Within LAK on r2SCAN geometries, an O atom (bonded to 2 In, 1 Ga and 1 Zn; 2.75 Å from the defect) at an O vacancy holding two H (charge 0; as two H on metals; the missing O was bonded to 2 Ga and 1 Zn; nearest metals Ga at 1.9 Å, Zn at 2.1 Å, Ga at 2.5 Å, Ga at 3.1 Å and Zn at 3.4 Å) in amorphous InGaZnO4 (remark: such values missed their lab check; a learned potential made the glass) is found to have a ¹⁷O C_Q of -2.50 MHz.